* Fe₂TiO₅ (C2/c), transition: Néel: r2SCAN+U fit to orders, Monte Carlo Néel temperature by the fit to orders 395 K
* FrFeF₄ (Pmma): r2SCAN+U fit to orders, Monte Carlo Néel temperature by the fit to orders 183 K
* NiSO4 (Cmcm): r2SCAN+U fit to orders, Monte Carlo Néel temperature by the fit to orders 26 K [experiment: Néel temperature = 37 K (CrVO4 type)]
* RbFeO2 (P212121), transition: Néel: r2SCAN+U fit to orders, Monte Carlo Néel temperature by the fit to orders 808 K
* CsCo₂Cl₅ (P31m): r2SCAN+U+rVV10 fit to orders, Monte Carlo Néel temperature by the fit to orders 24 K
* CoFe₂O₂F₄ (P4₂/mnm), transition: Néel: r2SCAN+U fit to orders, Monte Carlo Néel temperature by the fit to orders 229 K
* CoF₃ (C2/c), transition: Néel: r2SCAN+U fit to orders, Monte Carlo Néel temperature by the fit to orders 373 K [experiment: CoF3 (rhombohedral): Néel temperature = 460 K (G-type)]
* Ni₃SbO₆ (P1), transition: Néel: r2SCAN+U fit to orders, Monte Carlo Néel temperature by the fit to orders 146 K
* LiFeO₂ (I4̄2d), transition: Néel: r2SCAN+U fit to orders, Monte Carlo Néel temperature by the fit to orders 693 K [experiment: LiFeO2 (γ (Q_I), tetragonal, ordered, I41/amd): Néel temperature = 315 K]
* ilmenite NiTiO₃, transition: Néel: r2SCAN+U fit to orders, Monte Carlo Néel temperature by the fit to orders 13 K [experiment: Néel temperature = 23.2 K (ilmenite)]
* MnBr₂ (I4̄2d): r2SCAN+U+rVV10 fit to orders, Monte Carlo Néel temperature by the fit to orders 100 K [experiment: MnBr2 (P-3m1): Néel temperature = 2.16 K (heat capacity maximum)]
* CaMnO₃ (Pnma): r2SCAN+U fit to orders, Monte Carlo Néel temperature by the fit to orders 48 K [experiment: Néel temperature = 125 K]
* Cs₂NiI₄ (I4/mmm): r2SCAN+rVV10 fit to orders, Monte Carlo Néel temperature by the fit to orders 310 K